Computed values

* Ac4O4BrCl3 in I4mm: hybrid DFT (HSE06) (remark: doubtful: it includes the strain energy of another functional's geometry) energy relative to the composition-weighted average of AcOBr and AcOCl in their P4/nmm forms 5.041 meV/atom